Simulation summary

formula	system	method	remark	result
Si(100)-(2×1):Cl with one Cl per dimer Si atom	one impact of a neutral 75 eV Ar atom, incident along the normal, aimed at a point 0.1 Å from the highest atom, which is Cl, on a line that passes 0.10 Å from Cl 1.9 Å above the top and 0.67 Å from Si at the top, slab at 0 K, at the moment of the greatest force on the projectile	r2SCAN molecular dynamics	the slab is thin for this impact; one trajectory, not a mean	height of the topmost host atom minus that of the projectile -2.92 Å
initially bare monoclinic HfO2(-111), after adding 10.7 HF per nm²	one impact of a neutral 25 eV Ar atom, incident along the normal, on a line that passes 1.26 Å from H 0.3 Å below the top and 1.79 Å from F 0.2 Å below the top, slab at 0 K, depths below the host's highest atom, negative above it	r2SCAN molecular dynamics	one trajectory, not a mean	depth of the impinging particle after 35.8 fs of simulation time 0.88 Å; depth of the impinging particle after 44.8 fs of simulation time 1.32 Å; depth of the impinging particle after 84.7 fs of simulation time 0.97 Å; depth of the impinging particle after 118.7 fs of simulation time -0.19 Å; depth of the impinging particle after 134.4 fs of simulation time -0.75 Å; depth of the impinging particle after 166.2 fs of simulation time -1.89 Å
(101) face of α-cristobalite SiO₂ with 4.9 OCH₃ per square nanometre	one impact of a neutral 50 eV Ar atom, incident along the normal, on a line that passes 2.00 Å from H 1.9 Å above the top and 1.51 Å from H 0.6 Å above the top, slab at 0 K, depths below the host's highest atom, negative above it	r2SCAN molecular dynamics	the slab is thin for this impact; one trajectory, not a mean	depth of the impinging particle after 26.2 fs of simulation time -0.20 Å; depth of the impinging particle after 30.6 fs of simulation time 0.44 Å; depth of the impinging particle after 49 fs of simulation time 3.00 Å; depth of the impinging particle after 68.4 fs of simulation time 5.21 Å; depth of the impinging particle after 117.7 fs of simulation time 4.02 Å; depth of the impinging particle after 253.4 fs of simulation time 4.02 Å